DFT results

α-HgI2 (P42/nmc), (114) surface, ending in half a plane of I over half a plane of Hg, half a plane of I and I / r²SCAN+rVV10 / outward relaxation of surface I atoms relative to the slab center -0.34 Å
HoFeC₂ (Amm2) / r2SCAN / C–C nearest-neighbor distance 1.42 Å / distance between the nearest iron and carbon atoms 1.92 Å / distance between the nearest holmium and carbon atoms 2.58 Å
ordered W₀.₅Mo₀.₅Se₂ (Cmm2), point defect Re_Mo, in the growth regime where the defect forms most readily / r²SCAN+rVV10 with HSE06 band edges / E_form at the VBM (q = +1) -0.10 eV / E_form at the VBM (q = 0) 1.20 eV
alpha-Ge₃N₄, point defect Sb_Ge, 6c (0.08, 0.51, 0) / HSE06 / charge-state transition level (+/-) referenced to the VBM 3.18 eV / charge-state transition level (+/-) under the CBM 0.61 eV
monoclinic ZrO₂, point defect Co_Zr / r²SCAN with HSE06 band edges / number of unpaired electrons in the +2 charge state 1 / number of unpaired electrons in the +1 charge state 2 / number of unpaired electrons in the -1 charge state 4 / number of unpaired electrons in the -2 charge state 3 / number of unpaired electrons in the -3 charge state 2
SrAg₂Te₂(101̄1) slab (P3̄m1), outermost layer Ag, subsurface Te / r²SCAN+rVV10 / outward relaxation of surface Ag atoms relative to the slab center -1.13 Å
ZnAlAsS (R3m), point defect V_Al, in the growth regime where the defect forms most readily / r²SCAN with HSE06 band edges / E_form at the VBM (q = +3) 1.96 eV / E_form at the VBM (q = +2) 2.76 eV / E_form at the VBM (q = 0) 3.49 eV / E_form at the VBM (q = -1) 4.17 eV / E_form at the VBM (q = -2) 5.23 eV / E_form at the VBM (q = -3) 7.13 eV
Pt₂.₂₅Sc₀.₇₅In (Pm3̄m), random mixed crystal / r2SCAN (remark: The cell didn't keep the structure that is given, since its atoms moved up to 1.0 Å from their sites and it was strained by 8%, so its values are those of a distorted form) / formation enthalpy -0.73 eV atom⁻¹
BaNiF6 (R-3m), (10-10) surface, ending in F (out of 3 F) over 2 F (out of 3 F) and BaNi / r²SCAN+U / theoretical band gap at the surface 2.03 eV
τ-boride Nb₂Co₂₁B₆(100) slab, outermost layer 4 Co, subsurface 4 Co and Co₅B₄ / r2SCAN / work function Φ 4.44 eV
NaHF2 (Pnnm), (101) surface, ending in F over NaH, from the bulk band edges / r2SCAN / electron affinity (EA) 0.78 eV
LaNi₂B₂C (I4/mmm), point defect V_La×, La-rich / r2SCAN / defect formation energy 4.48 eV